InSiTe3, Ga_{Si} center in a sheet, site fraction 1/6 by SCAN+rVV10 => M_tot per cell 1 Bohr magnetons, maximum spin magnetic moment on a single atom 0.053 Bohr magnetons
epsilon-molybdenum trioxide, Lu_{Mo} center, site fraction 1/8 by optB88-vdW => M_tot per cell 3 Bohr magnetons, maximum spin magnetic moment on a single atom 1.395 Bohr magnetons
Zn3HgSe2Te2 (#160), Fe_{Zn} center (site 2 of 3), site fraction 1/12 by r2SCAN meta-GGA (remark: doubtful: the run may have ended in a false, metastable or unconverged electronic or spin state) => M_tot per cell 3.97 Bohr magnetons
SrNi6P2 (P4/mmm), neutral Ni vacancy (12-fold site), 36-atom cell by r2SCAN meta-GGA (remark: doubtful) => M_tot per cell 6.85 Bohr magnetons
silicon-III, vanadium on a lattice site, site fraction 1/64 by r2SCAN meta-GGA (remark: doubtful: the moment doesn't fit the electron count, so bands are partly filled on this k-mesh) => M_tot per cell 2.5 Bohr magnetons, maximum spin magnetic moment on a single atom 2.022 Bohr magnetons
In2MnZr2S6 (C2/m), Zn substituting for In, 1 in 6 by r2SCAN meta-GGA (remark: not the ground state) => M_tot per cell 14.01 Bohr magnetons, maximum spin magnetic moment on a single atom 4.429 Bohr magnetons
Cu2RbBr3 (#63), Se_{Br} center (4-fold site), site fraction 1/12 by r2SCAN meta-GGA => M_tot per cell 1 Bohr magnetons, maximum spin magnetic moment on a single atom 0.153 Bohr magnetons
CuN3C3H4Cl (#2), neutral C_{i} center, simulation box of 24 atoms by DFT-LDA => M_tot per cell 2 Bohr magnetons
L11 PtCu (R-3m), Cr substituting for Cu, 1 in 16 by DFT (PBEsol) (remark: doubtful) => M_tot per cell 3.339 Bohr magnetons
Engel's salt (KMgH9C2O10), neutral O_{i} center, simulation box of 46 atoms by r2SCAN meta-GGA => M_tot per cell 2 Bohr magnetons
Ga5Mn (#8) by HSE06 hybrid DFT => M_tot per cell 11.1 Bohr magnetons, maximum spin magnetic moment on a single atom 3.150 Bohr magnetons
GaV2Ti2S8 (#44), Sn_{Ti} center, site fraction 1/4 by HSEsol (remark: doubtful: the run may have ended in a false, metastable or unconverged electronic or spin state) => M_tot per cell 6 Bohr magnetons, maximum spin magnetic moment on a single atom 1.898 Bohr magnetons
D0c AlPt3, Cr_{Al} center, site fraction 1/8 by HSE12s (remark: doubtful) => M_tot per cell 3.372 Bohr magnetons
melilite-type MgBa2Ge2O7, In_{Ge} center, site fraction 1/4 by r2SCAN meta-GGA => M_tot per cell 1 Bohr magnetons, maximum spin magnetic moment on a single atom 0.305 Bohr magnetons
2H-niobium diselenide (#194), Ru_{Nb} center, site fraction 1/8 by r2SCAN+D3(BJ) (remark: doubtful: a missing or small moment may come from starting with too little spin, or none) => M_tot per cell 0.004 Bohr magnetons, maximum spin magnetic moment on a single atom 0.002 Bohr magnetons
AlIn2PSb2 (#156), neutral v_{Sb} center (site 1 of 4), simulation box of 48 atoms by DFT (PBEsol) (remark: doubtful: the moment doesn't fit the electron count, so bands are partly filled on this k-mesh) => M_tot per cell 0.556 Bohr magnetons, maximum spin magnetic moment on a single atom 0.047 Bohr magnetons